DFT results

ScSbTe3 (Pnma) by full matrix elements in PBEsol, on HSE06's bands (remark: not converged) => μ_h from full matrix elements 74 cm²/Vs
half-Heusler LiInSi, carriers: holes by full matrix elements in PBEsol, on HSE06's bands => μ_h from full matrix elements 1200 cm²/Vs
AgScSe2 (P-3m1), carriers: holes by full matrix elements in PBEsol, on HSE06's bands => μ_h from full matrix elements 130 cm²/Vs
chalcopyrite CuBTe₂, carriers: holes by full matrix elements in PBEsol, on HSE06's bands => μ_h from full matrix elements 2900 cm²/Vs
Mg₃CdTe₄ (No. 215) by full matrix elements in PBEsol, on HSE06's bands => μ_h from full matrix elements 41 cm²/Vs
InAl₂Sb₃ (No. 9) by full matrix elements in PBEsol, on HSE06's bands => μ_h from full matrix elements 470 cm²/Vs
WMoSe₂S₂ (No. 187), carriers: holes by full matrix elements in PBEsol, on HSE06's bands => μ_h from full matrix elements 970 cm²/Vs
2H-SnS₂ (No. 164), carriers: holes by full matrix elements in PBEsol, on HSE06's bands => μ_h from full matrix elements 11 cm²/Vs
WTeSe (No. 187), carriers: holes by full matrix elements in PBEsol, on HSE06's bands => μ_h from full matrix elements 980 cm²/Vs
Ga₄TeSe₃ (No. 156), carriers: holes by full matrix elements in PBEsol, on HSE06's bands => μ_h from full matrix elements 140 cm²/Vs
Al2GeTe (I-42d), carriers: holes by full matrix elements in PBEsol, on HSE06's bands => μ_h from full matrix elements 380 cm²/Vs
Th3P4-type Ti₃N₄ (No. 220), carriers: holes by full matrix elements in PBEsol, on HSE06's bands => μ_h from full matrix elements 10 cm²/Vs